CaCuPtSi2 (space group I-4m2) | GGA-PBEsol (remark: without LO-TO splitting) | maximum zone-center phonon frequency (no LO-TO splitting) 413 cm^-1
tetragonal AlK2H5 (space group P4/mmm) | HISS | theoretical band gap 3.79 eV
SnGeSi2O8 (space group Immm) | r²SCAN | harmonic mean of the directional hole effective masses 1.336 m₀ | GH 153.8 GPa | VRH Young's modulus 387.1 GPa | isotropic Poisson ratio (VRH) 0.259 | aggregate compressional wave velocity VP 9.164 km s⁻¹
cubic Y2Si2O7 (space group Fd-3m) | r²SCAN0+SOC | theoretical band gap 7.89 eV
LiRhIn2 (space group Fm-3m) | MACE-MPA-0 (machine-learned potential) (remark: without LO-TO splitting) | maximum zone-center phonon frequency (no LO-TO splitting) 310 cm^-1
RaPtBr6 (space group R-3m) | r²SCAN (remark: without LO-TO splitting) | maximum zone-center phonon frequency (no LO-TO splitting) 216 cm^-1
orthorhombic MoHf3Si2 (space group Cmmm) | HSE | min. optical phonon freq. at Γ (imag. as negative) 100.5 cm^-1
hexagonal LiKS (space group P-6m2) | optPBE-vdW | electron band mass 0.35 m₀
monoclinic Pd2Cl5F3 (space group Cm), -2.4% biaxial strain parallel to (001) | GGA-PBEsol (remark: doubtful: the gap is so narrow that the bands may be crossed or inverted) | theoretical band gap 0.11 eV
rhombohedral ZrAl2N2 (space group R-3m) | rVV10 | ΔEf -1.02 eV per atom
RbN3 (space group P4/mmm) | HSE | theoretical minimum direct band gap 5.062 eV
orthorhombic BTe (space group Fmm2) | HSE06+D3 | theoretical band gap 2.00 eV